Computed values

crystal, symmetry, theory, remark, result
Ba2As6O11, P-1, r²SCAN, -, formation energy -1.79 eV atom⁻¹
K2Cd(SeCN)4·2H2O, C2/c, r²SCAN+rVV10, -, minimum oxygen–hydrogen bond distance d_min 0.97 Å; minimum carbon–nitrogen bond distance d_min 1.17 Å; minimum carbon–selenium bond distance d_min 1.81 Å; minimum cadmium–selenium bond distance d_min 2.68 Å; minimum potassium–oxygen bond distance d_min 2.73 Å
Ti7NbN8, Fm-3m, r²SCAN, "metallic, and in good metals electrons carry most of the heat", electronic thermal conductivity from the Wiedemann–Franz law at room temperature 27 W/mK; B/G 1.53; longitudinal wave speed c_L 9.84 km/s; transverse sound velocity 5.81 km/s; mean sound velocity v_m 6.44 km/s; Debye temperature 900 K; minimum lattice thermal conductivity 2.6 W/mK
Sc3Hf2TiN6, C2/m, r²SCAN, -, absorptive part of the interband relative permittivity at 3 eV 2.5; absorptive part of the interband relative permittivity at 5 eV 5.7
Rb2MgHf2Se6, C2/m, r²SCAN+rVV10, -, "b-axis hole mass m_h,b 0.41 m_0; hole effective mass along [100] 0.48 m_0; m_h* (⊥ ab plane) 20 m_0"
Na4UO5, I4/m, r²SCAN shifted to the HSE06 gap, -, static refractive index n(0) 1.81; high-frequency relative permittivity 3.29; RI at 589 nm 1.85; birefringence in the long-wavelength limit 0.081; 589 nm birefringence 0.078; Abbe coefficient 31
HfTiAs, I4/mmm, r²SCAN, -, (ρλ)_max (worst transport axis) 48.5 ×10⁻¹⁶ Ω m²
AgSbOS, Pbcm, r²SCAN, -, average Bader volume per Ag atom 18.8 Å^3; average Bader volume per Sb atom 19.4 Å^3; average Bader volume per O atom 13.5 Å^3; average Bader volume per S atom 24.2 Å^3